Calculated properties

According to r2SCAN+rVV10, rhodium(001) on a tantalum pentoxide (100) substrate (remark: this method failed a lab check: a work of adhesion's change between two substrates) has a work of separation W_sep of 1.67 J m⁻², a work of adhesion Wad (at most 2γ_metal) of 1.67 J m⁻² and a Young–Dupré contact angle of 117 °.